Simulation summary

| Compound | Space group | Case | Method | Remark | Result |
|---|---|---|---|---|---|
| gaseous CHBr | - | name: bromomethylene | r2SCAN-D4//ωB97X-D3(BJ) | this method's mean absolute error is over its lab check's limit; a ground state's spin is unsure | vertical ionisation energy (VIE) 9.47 eV |
| adsorbate-free α-Al$_{2}$O$_{3}$(0001) | - | ordered monolayer of the thiol C11H24OS (R-SH → RS* + H*, R = 11-hydroxyundecyl, H* on a surface anion), 3.41 molecules per nm², 2 per cell | optB88-vdW on rev-vdW-DF2 geometries | this kind of calculation missed its lab check; such changes were mostly too negative | work function shift ΔΦ on coating (vacuum-level step, excluding band bending) 1.08 eV |
| overlayer of CH$_{3}$ on Al-terminated Al$_{3}$Ti(110) | - | 1.4 nm² cell | r2SCAN+rVV10//rev-vdW-DF2 | not checked against measurements; the surface itself rearranges; at best metastable in rev-vdW-DF2; may be far too high, as forms that rebuild the surface were set aside | mean adsorption energy (per adsorbate, negative for favorable adsorption) at a surface density of 11.4 nm⁻² -1.46 eV; mean adsorption energy (per adsorbate, negative for favorable adsorption) at a surface density of 12.9 nm⁻² -1.29 eV; mean adsorption energy (per adsorbate, negative for favorable adsorption) at a surface density of 13.6 nm⁻² -1.24 eV |
| N on O's site in amorphous InGaZnO4 of low density (4.75 g/cm³) | - | at an O site originally bonded to Ga at 1.88 Å, Zn at 2.01 Å, In at 2.26 Å, In at 2.45 Å | DD-PBE0 | a learned potential made the glass; not checked against measurements, and a related check on crystals missed; one site in one model | O vacancy filling energy relative to ½N$_{2}$ (q = 0 empty, q = -1 filled, E$_{F}$ at the CBM, negative if exothermic) -1.27 eV; O vacancy filling energy relative to ½N$_{2}$ (q = +2 empty, q = -1 filled, E$_{F}$ at the CBM, negative if exothermic) -2.67 eV |
| Si adatom on the mixed Ru/Si-terminated RuSi(110) surface (CsCl structure) | - | ideal cut | r2SCAN + transition-state theory with r2SCAN vibrations | this method missed its lab check on pure metals' adatoms | log10 D of the defect itself, not weighted by its concentration, in cm²/s at 300 °C across [001] -5.4; lg(δD) for surface mass transport, δD in cm³/s, T = 100 °C, across [001], stoichiometric crystal -16.9; lg(δD) for surface mass transport, δD in cm³/s, T = 300 °C, across [001], stoichiometric crystal -14.6; lg(δD) for surface mass transport, δD in cm³/s, T = 400 °C, across [001], stoichiometric crystal -13.9 |
| MoS$_{2}$ | P6$_{3}$/mmc, no. 194 | 2H polytype, in tension along [2-1-10], other stresses relaxed | r2SCAN+rVV10 | - | true stress at 1% elongation 2.06 GPa; true stress at 2.5% elongation 4.87 GPa; true stress at 5% elongation 8.82 GPa; true stress at 7.5% elongation 12.0 GPa; true stress at 10% elongation 14.5 GPa; true stress at 12.5% elongation 16.2 GPa |
| surface reaction Al(CH3CH(CH2)CH3)Cl2(ads) → AlCl2(ads) + CH3CH(CH2)CH3(ads) on the Al termination of RuAl(100) | - | - | r2SCAN+rVV10//rev-vdW-DF2 | the same calculation in rev-vdW-DF2 missed its lab check | intrinsic activation energy of the surface step, from the adsorbed reactant 1.25 eV; E$_{TS}$ − E(gas-phase reactant) -1.21 eV |
| the transition state in the aqueous cleavage of the Ge-H bond of Ge(GeH3)2(SiH3)-H (a cluster model of SiGe) by water | - | 3 further explicit waters, in pure water, direct path with no adduct; at this point: Ge-O forms, Ge-H breaks and 4 H transfers | ωB97M-V/SMD//B3LYP-D4 | - | Wiberg bond order (WBO) of the germanium–hydrogen bond to the leaving group 0.52; net atomic charge of the germanium centre from intrinsic atomic orbitals 0.20 e; net atomic charge of the leaving H from IAO population analysis -0.30 e; Ge-O WBO (bond being formed) 0.35 |
| Al(CH$_{3}$)/Co(0001) | - | 0.85 nm² cell | optB88-vdW//rev-vdW-DF2 | not checked against measurements; at best metastable in rev-vdW-DF2; a forced packing, past saturation | ΔE$_{f}$ per adsorbate at 11.8 nm^-2 vs. Al(s), CH$_{4}$(g), H$_{2}$(g), mean 0.03 eV |
| low-cristobalite SiO$_{2}$ (101) facet terminated by single silanols at 4.9/nm² | - | surface O atom (bonded to H and Si, and to Al of the adsorbate; donating an H bond to Cl; level with the adsorbate-free surface's top heavy atom) beside the adsorbed product of the step Al-O-H* + HfCl4 → Al-O-HfCl3* + HCl (earlier: AlMe3 monomer binds at O-H and loses Me as CH4, then H2O replaces the grafted group's Me with OH, releasing CH4 (twice)), coverage 0.61 per nm² | HSE06 ΔSCF on r2SCAN+rVV10 geometries | its lab check passed, but had no case like this; the product may have lower forms | O 1s XPS peak position on a binding-energy scale zeroed at the adsorbate-free surface's vacuum level and calibrated with one measured line 539.68 eV; XPS chemical shift of O 1s from the substrate component 1.73 eV |
| (OH + H)/Si(100)-(2×1) (1 OH and 1 H per dimer, all OH on the same side of the row) | - | Mo(CO)6 adsorbed, 1.18 nm² cell | transition-state theory on r2SCAN+rVV10 | not checked against measurements | decadic logarithm of the molecular desorption rate constant in s⁻¹ at 150 °C 12.4 |
| solid SnF$_{4}$ | I4/mmm | etch reaction SnF4(s) + 4 Hhfac(g) → Sn(hfac)4(g) + 4 HF(g) | RPBE//r2SCAN+rVV10 | only r2SCAN+rVV10 has a lab check's verdict | overall ΔE per removed atom 1.86 eV |
| fluorinated monoclinic ZrO2(-111), with 18.0 F per nm² | - | band of the antisymmetric Zr-F stretch of F bonded to three Zr (mixed with the Zr-F stretch of F bonded to two Zr; 3 modes per cell), 1.3 nm² cell | rev-vdW-DF2 | not checked against measurements | infrared intensity I$_{⊥}$ (per cell, field perpendicular to the surface plane) 3.5 km/mol |
| a-InGaZnO (In:Ga:Zn = 5:1:3) | - | In atom (bonded to 5 O; to 6 O without the defect; 2.38 Å from the defect) at an O vacancy (charge 0; the missing O was bonded to 3 In; nearest metals In at 2.0 Å, Zn at 2.2 Å, In at 2.4 Å, In at 2.5 Å and In at 2.9 Å) | LAK on r2SCAN geometries | such values missed their lab check, which had only other elements; a learned potential made the glass; the structure isn't a minimum in HSE06; it may ionize in a larger cell | ¹¹⁵In nuclear quadrupole coupling constant (C_Q) 243 MHz |
| the reaction Mo(CH3)Cl4* + H* → MoCl4* + CH4* on Mo(321) | - | - | rev-vdW-DF2 | the barrier may be far too high, as the path may not begin at the reactant's lowest pose | Mo–C distance in the transition state, breaking bond 2.33 Å; C···H distance in the TS geometry (bond making) 1.38 Å; TS imaginary mode frequency with a frozen slab (absolute value) 757 cm^-1; net charge on the adsorbate at the saddle point (Bader partitioning) -1.55 e; ΔZPE‡ (forward) -0.03 eV |
| uncharged aqueous species [Cu(NH$_{2}$OH)(OH)] | - | linear, singlet, ligand bound by 1 amine N, protonated at O on N; ligand, in any protonation state: hydroxylamine | ωB97M-V/SMD//B3LYP-D4 with 12 explicit outer waters | - | total charge on the outer waters from IAO population analysis -0.08 e |